First-principles data

With PBE0-D3(BJ)/SMD//B3LYP-D4, we obtain for aqueous Ga-O scission with H2O2 as the etching species (no O-O cleavage, Ga(OH)2(H2O)-OGa(OH)2(H2O) cluster for Ga2O3) (extra explicit waters: 3, etchant: 1 M, path: new group binds to the metal first) (remark: this method missed its lab check; includes the metal's uptake of water; the metal may hold too few waters; forms with a further bridge, which can be much lower, were left out) a ΔG for forming the first intermediate, with the bond unbroken and a new non-water ligand on the metal, from the separate reactants at 25 °C of 4.7 kJ mol⁻¹.
With LC-ωPBE-D3(BJ)/SMD//B3LYP-D4, we obtain for the hydrolysis of the Si–O bond of Si(CH3)2F-OSiH3 (a low-k organosilicate cluster model) in aqueous solution (associative reaction in pure water with 3 more waters included explicitly) (remark: this method missed its lab check) a ΔG(INT1, adduct) at 25 °C relative to separated reactants of 90.4 kJ mol⁻¹ and a relative Gibbs energy of the adduct INT2 (25 °C, separated reactants as zero) of 93.9 kJ mol⁻¹.
With PBE0-D3(BJ)/SMD//B3LYP-D4, we obtain for the aqueous cleavage of the Ga-As bond of Ga(OH)2(H2O)-AsH2 (a cluster model of GaAs) by acetic acid (3 further explicit waters, etchant at 1 mol/L, a path on which the metal first binds the new group) (remark: this method missed its lab check; includes the metal's uptake of water; the metal may hold too few waters) a ΔG for forming the first intermediate, with the bond unbroken and a new non-water ligand on the metal, from the separate reactants at 25 °C of -21.0 kJ mol⁻¹ and a G_rel of the 2nd TS (H transfer, 25 °C, reference: reactants at infinite separation) of 43.8 kJ mol⁻¹.
Calculations on the reaction of the F⁻ anion with SiF3–OSiH3 (model compound for SiO2) that cleaves the Si–O linkage in water (1 M etchant, 2 more waters treated explicitly, associative channel) with r2SCAN-D4/SMD//B3LYP-D4 (remark: this method missed its lab check) yield a ΔG(INT1, adduct) at 25 °C relative to separated reactants of -48.0 kJ mol⁻¹, a ΔG_TS2 relative to the free reactants (Si-O bond forming, T = 25 °C) of -30.3 kJ mol⁻¹, a relative Gibbs energy of the adduct INT2 (25 °C, separated reactants as zero) of -37.6 kJ mol⁻¹, a Gibbs free energy of TS3 (2 H transfers) relative to the separated reactants at 25 °C of -11.1 kJ mol⁻¹, a Gibbs free energy of the third intermediate (adduct) relative to the separated reactants at 25 °C of -18.2 kJ mol⁻¹ and a Gibbs free energy of the fourth transition state (Si-O bond cleavage) relative to the separated reactants at 25 °C of -18.1 kJ mol⁻¹.
With ωB97M-V/SMD//B3LYP-D4, we obtain for Si–O bond cleavage in SiF3-OSiH3 (a cluster model of SiO2) by H3PO4 in aqueous solution (1 M etchant, 3 more waters treated explicitly, associative channel) (remark: this method missed its lab check) a ΔG(INT1, adduct) at 25 °C relative to separated reactants of 10.6 kJ mol⁻¹.
With PBE0-D3(BJ)/SMD//B3LYP-D4, we obtain for the aqueous oxidation of the Si-Sn bond of SiH3-SnH3 (a cluster model of SiGeSn) by HO2⁻ (3 further explicit waters, etchant at 1 mol/L, multistep oxidation) (remark: this method missed its lab check) a ΔG(INT1, adduct) at 25 °C relative to separated reactants of 21.5 kJ mol⁻¹, a G(INT2) − G(separated reactants) at 25 °C (bond broken, new group on the center) of -2.2 kJ mol⁻¹ and a ΔG of TS3 relative to separated reactants (Sn–O formation, O–O scission, 25 °C) of 30.2 kJ mol⁻¹.
With PBE0-D3(BJ)/SMD//B3LYP-D4, we obtain for the aqueous cleavage of the Si-Si bond of SiF3-SiH2CH3 (a cluster model of carbon-doped silicon) by F⁻ (3 further explicit waters, etchant at 1 mol/L, associative path) (remark: this method missed its lab check) a ΔG(INT1, adduct) at 25 °C relative to separated reactants of -10.8 kJ mol⁻¹, a ΔG_TS2 relative to the free reactants (Si-O bond forming, T = 25 °C) of 17.9 kJ mol⁻¹, a relative Gibbs energy of the adduct INT2 (25 °C, separated reactants as zero) of 14.1 kJ mol⁻¹, a Gibbs energy of the third transition state relative to the separated reactants (Si-Si breaks and H transfer, 25 °C) of 87.2 kJ/mol and a ΔG of the product complex vs. separated reactants (25 °C) of -110.0 kJ mol⁻¹.